Calculated properties

Cu2O(100) with 5.6 bridging OH per nm² (a model of copper's native oxide), reaction Mo(MeCp)(CO)2(NO) → C8H6MoNO3* + H* (by C-H scission; Mo(MeCp)(CO)2(NO) = dicarbonyl(methylcyclopentadienyl)(nitrosyl)molybdenum), 1.43 nm² cell by HSE06-D3(BJ)//r²SCAN+rVV10 (remark: not checked against measurements) => ΔE, separated reactants → adsorbed products, annealed surface -0.12 eV
Mo(110) (clean surface), reaction Ru(chd)(CO)3 → Ru(chd)(CO)2* + CO* (Ru(chd)(CO)3 = tricarbonyl(1,3-cyclohexadiene)ruthenium), 1.12 nm² supercell by rev-vdW-DF2//r²SCAN+rVV10 (remark: not checked against measurements) => E(adsorbed products) − E(separated reactants) -5.16 eV
otherwise clean Si(001) surface in its 2×1 reconstruction under −3.0% in-plane strain, reaction SiH2Cl* → SiHCl* + H* (decomposition of an adsorbed fragment; the group's H moves to a surface Si atom that is two bonds from its site, and its Si atom bonds to a surface Si atom that is two bonds from its site) at the two atoms of one dimer (Si-SiH2Cl and Si-Cl), 2.22 nm² surface cell by RPBE//r²SCAN+rVV10 (remark: not checked against measurements) => energy of reaction to the product, lowest-energy site found -0.69 eV
reaction Al(hfac)(CH3)* → Al(CH3)* + hfac* on Rh(211), hfac: hexafluoroacetylacetonate by r²SCAN+rVV10//rev-vdW-DF2 (remark: this method puts whole depositions too far uphill; the slab's lower magnetic state isn't used) => ΔrE for separately adsorbed species 0.77 eV
dissociation of adsorbed Ru(CO) into Ru* and CO* on Ru(101̄5) by optB88-vdW//rev-vdW-DF2 (remark: this method puts whole depositions too far uphill) => ΔrE for separately adsorbed species -0.01 eV
the reaction SiF3I* → SiF3* + I* on Ni-terminated δ-Ni2Si(100) (axes b < a < c) by rev-vdW-DF2 (remark: not checked against measurements) => ΔrE for separately adsorbed species -1.54 eV
*SiClI → *SiCl + *I on t-MoSi₂(112) (tetragonal phase, Si-terminated) by RPBE//rev-vdW-DF2 (remark: not checked against measurements; the surface itself rearranges) => ΔrE for separately adsorbed species -0.40 eV
OH-terminated amorphous HfO₂ (6.7 OH nm⁻²), reaction Ru(dmpd)2 → Ru(dmpd)* + dmpd* (Ru(dmpd)2 = bis(2,4-dimethylpentadienyl)ruthenium), 1.19 nm² supercell by optB88-vdW//r²SCAN+rVV10 (remark: not checked against measurements; one patch of a glass that a learned potential made; other bonds change too) => E(adsorbed products) − E(separated reactants) 0.93 eV